With TASK, we obtain for interstitial O near the a-HfO2/a-InGa3Zn2O8 interface (d = 4.1 Å from interface 2 into a-HfO2, first shell: 2 Hf / 1 O (charge 0), 5 Hf (charge -2)) (remark: one site in one model; shallow levels aren't counted; its depth differs with its charge) a lowest-formation-energy charge state with the Fermi level at the valence band edge of amorphous InGa3Zn2O8 of 0.00 e and a stable charge state with the Fermi level at the conduction band minimum of a-InGa3Zn2O8 of -2 e.